crystal	symmetry	functional	result
Ni6SnZn	P-6m2, hexagonal	the RPA on formation and cohesion (on r2SCAN's orbitals)	RPA cohesive energy 3.90 eV/atom
fluorite-type In2Pt	-	the RPA on formation and cohesion (on r2SCAN's orbitals)	RPA cohesive energy 4.05 eV/atom
As2Cu4Sr	R-3m, rhombohedral	the RPA on formation and cohesion (on r2SCAN's orbitals)	RPA cohesive energy 3.31 eV/atom
AsB2	C2/m, monoclinic	the RPA on formation and cohesion (on r2SCAN's orbitals)	RPA cohesive energy 4.82 eV/atom; formation energy from exact exchange plus RPA correlation (EXX+RPA) -0.15 eV/atom